Within DFT (PBE), cubic Sr<sub>2</sub>MgWO<sub>6</sub> (remark: doubtful) is found to have a CBM effective mass of 1.08 mₑ.
Within rev-vdW-DF2, InGaAlP<sub>3</sub> (#8) (+0.8% biaxial strain in the (100) plane) is found to have a CBM effective mass of 0.12 mₑ.
Within DFT (PBE), Sc<sub>2</sub>Ge<sub>2</sub>Se<sub>5</sub> (#164) is found to have a CBM effective mass of 0.24 mₑ.
Within DFT (PBE), In<sub>2</sub>BAl<sub>2</sub>N<sub>5</sub> (#160) is found to have a CBM effective mass of 0.17 mₑ.
ScAlN<sub>2</sub> (#8) (-3% uniaxial strain along [001]) was studied in LAK, where its CBM effective mass equals 0.85 mₑ.
Within DFT (PBE), orthorhombic La<sub>2</sub>Ti<sub>2</sub>O<sub>7</sub> (#36) is found to have a CBM effective mass of 1.97 mₑ.
SnZrSe4 (I-4) (+3% biaxial strain in the (001) plane, other dimensions held) was studied in GLLB-SC, where its CBM effective mass equals 0.61 mₑ.
Sn<sub>2</sub>GeSiO<sub>8</sub> (#82) (-0.75% biaxial strain in the (100) plane) was studied in PBEsol+D3, where its CBM effective mass equals 0.20 mₑ.